[transition-state theory on r2SCAN-D4//PBE0-D3(BJ) with Lindemann falloff] gas-phase reaction SiF2(CH3)2 → SiF2CH2 + CH4 (remark: the same calculation in ωB97M-V missed its lab check on main-group rates): log10 of the first-order rate constant in s⁻¹ at 300 °C under 100 Pa of N2 = -19.9
[transition-state theory on r2SCAN+rVV10] hydrogenated amorphous silicon carbonitride (SiCN:H) with 39% H (modelled as Si36N22C28H54), reaction Si-N + NH3 → Si-NH2 + H-N of one molecule with one Si-N bond, at one 1.77 Å bond picked for a low transition state, with the attacked Si bonded to 3 N and 1 C, and the leaving N to 3 Si at angles of 118° and 122° to the bond (remark: not checked against measurements; the glass is a bond-switching model; may be several orders of magnitude too high; rough, as the saddle's unstable mode wasn't resolved; no tunnelling or back reaction): common logarithm of the rate constant in s⁻¹ at T = 25 °C, given a molecule neighboring the bond = -11.5, base-10 logarithm of the per-bond reaction rate in s⁻¹ under equilibrium with the gas phase (p = 1 bar, T = 25 °C) = -11.6
[transition-state theory on r2SCAN+rVV10] vitreous ZrO2, reaction Zr-O + H2 → Zr-H + H-O of one molecule with one Zr-O bond, at one 2.16 Å bond picked for a low product, with the attacked Zr bonded to 6 O, and the leaving O to 3 Zr at angles of 101° and 102° to the bond (remark: not checked against measurements; a learned potential made the glass; other bonds change too; the search is unsure in glasses with a metal; the attacked bond doesn't fully break; no tunnelling or back reaction): common logarithm of the rate constant in s⁻¹ at T = 400 °C, given a molecule neighboring the bond = 11.9, common logarithm of the rate constant in s⁻¹ at T = 900 °C, given a molecule neighboring the bond = 12.2
[transition-state theory on PBE0-D3(BJ) with Lindemann falloff] gas-phase reaction cyclo[CH2CHCHCH2CHCHCHCH] → cyclo[CHCHCHCHCHCHCHCH] + H2 (remark: the same calculation in ωB97M-V missed its lab check on main-group rates): log10 of the first-order rate constant in s⁻¹ at 300 °C under 100 Pa of N2 = -12.5